Calculated properties

r²SCAN predicts that W_Ga-H complex near the a-SiO2/a-InGaZnO4 interface (2.7 Å from interface 1 on the amorphous InGaZnO4 side) (remark: one site in one model; one charge is only metastable; the glass itself may hold the carrier; the passivant doesn't stay bonded at the defect; includes a wider rearrangement of the stack; an unsure charge correction; not checked against measurements) has an Et − Ev (+4/+2), a-InGaZnO4 of 2.26 eV.